rhombohedral Al<sub>5</sub>Ga<sub>2</sub>P<sub>7</sub> [R3m] (-1% uniaxial deformation along [11-20]) was studied in r2SCAN (remark: doubtful), where its average electron effective mass equals 0.35 m0. tetragonal Cs<sub>2</sub>SCl<sub>2</sub>Br<sub>4</sub> [I4/mmm] was studied in SCAN, where its formation energy from the elements equals -1.2 eV/atom. cubic FePd [Pm-3m] was studied in optB86b-vdW (remark: not the ground state), where its density of states within about 0.2 eV of the Fermi energy equals 1.456 states/eV per atom, its average Fermi velocity equals 2.748 10⁵ m/s, its spin polarization near the Fermi level equals -85.99 %, its C<sub>11</sub> equals 124.0 GPa, its C<sub>12</sub> equals 195.3 GPa and its C<sub>44</sub> equals 75.28 GPa. Within WC, tetragonal Zn<sub>2</sub>SnSiBi<sub>4</sub> [I-4] is found to have a density of states within about 0.2 eV of the Fermi energy of 0.078 states/eV per atom.